## SnSb2Te3 in P3m1
r2SCAN+rVV10 results
formation energy per atom: -0.16 eV per atom

## chalcopyrite CuInS2 in I-42d
derived from the RPA on formation and cohesion (on r2SCAN's orbitals) results
RPA formation energy per S atom: -1.26 eV

## NiCa2Si in R3m, (0001) slab, no spin
DFT (r2SCAN) results
surface energy per unit area: 0.37 J/m^2

## CoMn3Pr2Ge4 in P-4m2
DFT (PBEsol) results
formation energy per atom: -0.49 eV per atom

## SnHgRb2S4 in C2
hybrid DFT (HSE06) results
computed E_g^dir: 2.98 eV
computed band gap including spin-orbit coupling: 2.88 eV

## Mn3W2Si in P63/mmc
DFT (r2SCAN) results
formation energy per atom: -0.14 eV per atom

## As2TeSe2 in C2/m
hybrid DFT (HSE06) results
computed bandgap energy: 1.00 eV
measured: As2TeSe2 (amorphous): optical gap 1.01 eV (optical absorption edge)

## Ta3HfC2 in P-3m1
DFT (r2SCAN) results
bulk modulus: 233 GPa

## AlZn2O2N in Cmc21
hybrid DFT (HSE06) results
computed bandgap energy: 3.31 eV

## SiP4Se8 in F-43m
r2SCAN+rVV10 results
average volume per atom: 23.2 Å³ per atom

## RuNdCa2O6 in Pc
r2SCAN+rVV10 results
remark: 4f moments left out
largest local moment: 1.60 μ_B
magnetisation μ_0M: 0.00 T
energy of the lowest non-ferromagnetic order relative to the ferromagnetic state: -16 meV per magnetic atom

## SnMnSr2O6 in Fm-3m
r2SCAN+U results
computed E_g^dir: 1.17 eV